Computed values

| compound | system | method | remark | result |
|---|---|---|---|---|
| Y$_2$O$_3$ on SiO$_2$ (both amorphous) | Y atom (bonded to 6 O at 2.14 to 2.45 Å; 3.6 Å into the amorphous Y2O3 from the interface) in a stack | HSE06 ΔSCF | atoms' shifts narrowly missed their lab check; one small model of the interface | yttrium 3d binding energy minus its average over the interior of the amorphous Y$_2$O$_3$ layer 0.23 eV |
| intermediate in the aqueous oxidation of the In-As bond of In(OH)2(H2O)-AsH2 (a cluster model of InAs) by HO2⁻ | 3 further explicit waters, etchant at 1 mol/L, multistep oxidation; at this point: with the bond whole and no new group other than water on the metal after the oxidant has split | B3LYP-D4/C-PCM | - | length of the In–As bond to the leaving group 3.023 Å |
| amorphous InGaZnO$_4$ quenched at 3 K/ps | Ga atom (bonded to 4 O; 3.48 Å from the defect) at interstitial H (charge -1; as a hydroxyl; nearest metals Ga at 2.6 Å, Ga at 2.6 Å, Zn at 3.1 Å, Zn at 3.1 Å and Zn at 3.2 Å) | HSE06 on r2SCAN geometries | such values missed their lab check; a learned potential made the glass; metals trap two of the electrons, and in HSE06 such forms are almost never as stable as charge +1; includes a lasting rearrangement of the glass | ⁷¹Ga C_Q 18.5 MHz |
| amorphous SiO$_2$ with 4.1 OH/nm² | reaction [C2H3O2]* + MoOF4 → F* + [C2H3O2]MoOF3 at a full inhibitor layer of acetic acid (bound by AcOH + OH* → C2H3O2* + H2O; 3.4 per nm²), less one molecule per cell,, 1.45 nm² supercell | HSE06-D3(BJ)//r2SCAN+rVV10 | not checked against measurements; from a constrained structure, not a true saddle; one patch of a glass that a learned potential made; the slab has a lower form | apparent activation energy relative to the separated reactants -0.27 eV; activation barrier from the adsorbed state 0.72 eV |
| polar orthorhombic ZrO$_2$ containing Ge on 6.25% of the cation sites in a planar arrangement, adjacent cation planes normal to the b axis being filled in turn | Zr$_{30}$Ge$_2$O$_{64}$ cell, zero applied stress, homogeneous P reversal with polar → spacer and spacer → polar layer transformation | HSE06 on r2SCAN+rVV10 geometries | - | calculated energy gap (at the transition state) 5.67 eV |
| CH$_3$CH(CH$_2$)CH$_3$ adsorbed on the Al/Sc termination of Al$_3$Sc(111) | - | rev-vdW-DF2 | this method missed its lab check | formation energy ΔE$_f$ with respect to gaseous CH$_4$ and H$_2$ 2.04 eV |
| the reaction cyclo[CH(SiH3)CHCHCHCH]* → (Cp)* + SiH3* on Si-terminated MnP-type RhSi(011) (axes b < a < c) | - | harmonic transition-state theory on RPBE//rev-vdW-DF2 | a pose with a barely broken bond is lower; it probably has a faster way to split; only an estimate, as no saddle converged | log10(k$_f$/s⁻¹) at 200 °C 9.4; log10(k$_f$/s⁻¹) at 300 °C 10.2; log10(k$_f$/s⁻¹) at 400 °C 10.7 |
| layered hexagonal phase of GaN with a lutetium cation fraction of 16.7%, constrained to stay flat | epitaxially strained to the (0001) plane of the wurtzite phase at -3% biaxial strain, single Ga$_{40}$Lu$_8$N$_{48}$ SQS | r2SCAN | not checked against measurements | energy above the wurtzite film 554.9 meV per formula unit |